First-principles data

PET-OMAD-S (machine-learned potential) predicts that La2AlPtGe2 (space group Pc) has a polycrystalline shear wave velocity of 2.179 km/s and a Debye temperature derived from elastic moduli of 256.0 K.

SevenNet-0 (machine-learned potential) gives Na3TaSe3S (space group Cm) a polycrystalline shear wave velocity of 1.238 km/s and a Debye temperature derived from elastic moduli of 131.3 K.

PET-MAD-S 1.6 (machine-learned potential) predicts that Zn2CdGe3As6 (space group C2) has a polycrystalline shear wave velocity of 2.509 km/s and a Debye temperature derived from elastic moduli of 290.2 K.

GGA-PBEsol predicts that MgZnSn2O6 (space group No. 44) has a polycrystalline shear wave velocity of 2.470 km/s and a Debye temperature derived from elastic moduli of 323.9 K.

SevenNet-0 (machine-learned potential) predicts that Sc2TaNbO8 (space group No. 5) has a polycrystalline shear wave velocity of 2.961 km/s and a Debye temperature derived from elastic moduli of 438.5 K.

GGA-PBEsol gives TaPt (space group No. 51) a polycrystalline shear wave velocity of 2.482 km/s and a Debye temperature derived from elastic moduli of 328.2 K.

GGA-PBEsol gives GaB4P4Sb (space group No. 82) a polycrystalline shear wave velocity of 5.136 km/s and a Debye temperature derived from elastic moduli of 697.1 K.

PET-OMat-S (machine-learned potential) predicts that SnSi5C6 (space group No. 1) has a polycrystalline shear wave velocity of 5.926 km/s and a Debye temperature derived from elastic moduli of 854.4 K.

GGA-PBEsol predicts that GaAl3P3Sb (space group No. 25) has a polycrystalline shear wave velocity of 3.470 km/s and a Debye temperature derived from elastic moduli of 408.5 K.

GGA-PBEsol predicts that Ba3SrSn2Te6 (space group No. 8) has a polycrystalline shear wave velocity of 1.851 km/s and a Debye temperature derived from elastic moduli of 183.4 K.

GGA-PBEsol gives MnGa2S2Se2 (space group P1) a polycrystalline shear wave velocity of 2.213 km/s and a Debye temperature derived from elastic moduli of 259.6 K.

GGA-PBEsol predicts that Hf4CoAg (space group P4/mmm) has a polycrystalline shear wave velocity of 2.126 km/s and a Debye temperature derived from elastic moduli of 267.7 K.

GGA-PBEsol predicts that CdHg3Te2Se2 (space group C2) has a polycrystalline shear wave velocity of 1.384 km/s and a Debye temperature derived from elastic moduli of 147.0 K.

GGA-PBEsol predicts that Al6AsN5 (space group No. 157) has a polycrystalline shear wave velocity of 5.126 km/s and a Debye temperature derived from elastic moduli of 742.5 K.

GGA-PBEsol predicts that K3AgAu2Cl6 (space group No. 12) has a polycrystalline shear wave velocity of 0.643 km/s and a Debye temperature derived from elastic moduli of 65.22 K.

SevenNet-l3i5 (machine-learned potential) gives MoCo2NiAl2 (space group No. 107) a polycrystalline shear wave velocity of 3.089 km/s and a Debye temperature derived from elastic moduli of 446.5 K.

GGA-PBEsol predicts that YInSc2Ga2N6 (space group No. 8) has a polycrystalline shear wave velocity of 3.670 km/s and a Debye temperature derived from elastic moduli of 526.5 K.

GGA-PBEsol gives PtCd3 (space group No. 123) (remark: doubtful: two programs disagree under PBEsol) a polycrystalline shear wave velocity of 1.274 km/s and a Debye temperature derived from elastic moduli of 161.9 K.

MACE-MPA-0 (machine-learned potential) gives Mg4Cu4As3P (space group No. 107) a polycrystalline shear wave velocity of 2.529 km/s and a Debye temperature derived from elastic moduli of 332.6 K.

PET-OMAD-S (machine-learned potential) predicts that MgZnCdSe2Te (space group No. 1) has a polycrystalline shear wave velocity of 1.825 km/s and a Debye temperature derived from elastic moduli of 202.5 K.

GGA-PBEsol predicts that Ag2ZnSiSeS3 (space group P1) has a polycrystalline shear wave velocity of 2.002 km/s and a Debye temperature derived from elastic moduli of 243.9 K.

GGA-PBEsol gives Ca8SeSTe6 (space group No. 25) a polycrystalline shear wave velocity of 1.521 km/s and a Debye temperature derived from elastic moduli of 154.9 K.

PET-OMAD-S (machine-learned potential) gives Hf2Zr4B3C (space group No. 5) a polycrystalline shear wave velocity of 3.007 km/s and a Debye temperature derived from elastic moduli of 392.3 K.

PET-OMAD-S (machine-learned potential) predicts that Ta4As5P3 (space group No. 1) has a polycrystalline shear wave velocity of 3.089 km/s and a Debye temperature derived from elastic moduli of 397.3 K.